compound; symmetry; system; method; result; lab value
Al4SnO8; C2/m, monoclinic; (001) biaxial strain, ε = -0.75%; PBEsol; conduction-band effective mass 0.41 m₀; -
ordered Ga0.5Al0.5N; P3m1, trigonal; -; PBEsol0; theoretical VBM–CBM gap 4.80 eV; -
Al2GaN3; P3m1, trigonal; -; MACE-MPA-0 (machine-learned potential); "single-crystal elastic constant C44 93.32 GPa; ν_VRH 0.244; empirically predicted hardness HV 16.14 GPa; longitudinal sound velocity vl (polycrystalline) 8.717 km s⁻¹; speed of sound (shear waves, polycrystal) 5.069 km s⁻¹; Debye temperature from elastic constants 752.4 K"; -
SnZn3O4; P3m1, trigonal; -; SevenNet-0 (machine-learned potential); ΔEf -1.32 eV per atom; -
cubic tungsten(VI) oxide; -; (110) biaxial strain, ε = -2%; PBE; "mass density 7.002 g/cc; average nearest-neighbor distance 1.896 Å; shortest W–neighbor distance in the first coordination shell 1.879 Å; maximum first-shell W–neighbour separation r_max 1.913 Å; strain perpendicular to the (110) plane 1.552 %"; unstrained WO3 (γ, monoclinic, distorted ReO3 type, P21/c): density 7.21 g/cm³ (295 K)
WMoSe2Te2; P-6m2; -2.25% biaxial strain in the (0001) plane, other dimensions held; optB88-vdW; "E_strain 14.48 meV per atom; average in-plane stress (σxx + σyy)/2 (tensile > 0) -4.427 GPa"; -
Sr2ScNbO6; I4/m, tetragonal; -1.5% [100] uniaxial strain; PBEsol; "E_strain 2.083 meV per atom; uniaxial stress σ (positive in tension) -3.239 GPa"; -
K2TaNbO6; P4/mmm, tetragonal; +2.4% uniaxial deformation along [001], cell otherwise fixed; PBE; "E_strain 8.524 meV per atom; uniaxial stress σ (positive in tension) 8.364 GPa"; -